Simulation summary

crystal; space group; system; functional; remark; result
Ba2O4Zr; I4/mmm; on the lattice of Ba2AlO4; PBEsol; -; "Hill-averaged shear modulus G_H 65.21 GPa; modulus of elasticity (Hill average) 178.5 GPa; elastic stiffness constant C11 463.4 GPa; elastic stiffness constant C12 138.7 GPa; elastic stiffness constant C13 129.3 GPa"
AgGaNiSc; F-43m; -; PET-OMat-S (machine-learned potential); -; "Hill-averaged shear modulus G_H 14.02 GPa; modulus of elasticity (Hill average) 40.35 GPa; E − E(P63mc) 44.36 meV per atom; isotropic Poisson ratio (VRH) 0.439; longitudinal sound velocity v_l (polycrystalline) 4.192 km/s; polycrystalline shear wave velocity 1.382 km/s"
Ir6NbTa; P-6m2; -; PET-OMAD-S (machine-learned potential); -; "Hill-averaged shear modulus G_H 173.2 GPa; modulus of elasticity (Hill average) 442.0 GPa; elastic stiffness constant C11 571.4 GPa; elastic stiffness constant C12 222.2 GPa; elastic stiffness constant C13 181.3 GPa; elastic stiffness constant C33 641.8 GPa"
Al4In3P4Sb3; R3m; -; MACE-MPA-0 (machine-learned potential); -; "Hill-averaged shear modulus G_H 19.46 GPa; modulus of elasticity (Hill average) 52.78 GPa; elastic stiffness constant C11 91.29 GPa; elastic stiffness constant C12 45.09 GPa; elastic stiffness constant C13 43.81 GPa; elastic stiffness constant C33 103.8 GPa"
Ag5Al7; Amm2; -; EAM (force field); doubtful: it relaxed to a cell whose proportions differ from the given one's by over 8%; "Hill-averaged shear modulus G_H 28.91 GPa; modulus of elasticity (Hill average) 79.24 GPa; isotropic Poisson ratio (VRH) 0.371; longitudinal sound velocity v_l (polycrystalline) 4.827 km/s; polycrystalline shear wave velocity 2.189 km/s; Debye temperature derived from elastic moduli 287.4 K"
Mn2FePtNi2; P4mm; -; MACE-MPA-0 (machine-learned potential); -; "Hill-averaged shear modulus G_H 58.61 GPa; modulus of elasticity (Hill average) 156.5 GPa; elastic stiffness constant C11 230.3 GPa; elastic stiffness constant C12 78.57 GPa; elastic stiffness constant C13 162.3 GPa; elastic stiffness constant C33 205.6 GPa"
CoNi3Cu4; P4mm; -; MACE-MPA-0 (machine-learned potential); -; "Hill-averaged shear modulus G_H 70.16 GPa; modulus of elasticity (Hill average) 183.6 GPa; elastic stiffness constant C11 210.8 GPa; elastic stiffness constant C12 139.7 GPa; elastic stiffness constant C13 129.4 GPa; elastic stiffness constant C33 217.7 GPa"
Mn4Pt2CuAu; C222; -; SevenNet-l3i5 (machine-learned potential); -; "Hill-averaged shear modulus G_H 28.93 GPa; modulus of elasticity (Hill average) 78.64 GPa; isotropic Poisson ratio (VRH) 0.359; longitudinal sound velocity v_l (polycrystalline) 3.248 km/s; polycrystalline shear wave velocity 1.523 km/s; Debye temperature derived from elastic moduli 209.4 K"